Simulation summary

According to HSE06 hybrid DFT, tetragonal lead titanate in No. 99 (+2.4% biaxial strain in the (100) plane) has a computed band gap of 2.94 eV. According to DFT-LDA, ordered PbZr<sub>0.5</sub>Ti<sub>0.5</sub>O<sub>3</sub> in No. 107 has a computed band gap of 2.18 eV. At the PBE0 level, ordered Hf<sub>0.5</sub>Zr<sub>0.5</sub>O<sub>2</sub> in No. 59 shows a computed band gap of 6.69 eV. According to DFT (PBE), ZnHF in No. 216 has a computed band gap of 2.12 eV. At the rev-vdW-DF2 level, GaBNP in No. 156 (at 2 GPa) shows a computed band gap of 0.00 eV. According to DFT (PBEsol), VMoZn<sub>6</sub> in No. 123 (+2.4% biaxial strain in the (100) plane) has a computed band gap of 0.00 eV. According to HSE06 hybrid DFT, octalithium stannate (Li<sub>8</sub>SnO<sub>6</sub>) in No. 185 has a computed band gap of 4.25 eV. According to mBJ, PbSrZr2O6 in Cmmm has a computed band gap of 3.77 eV.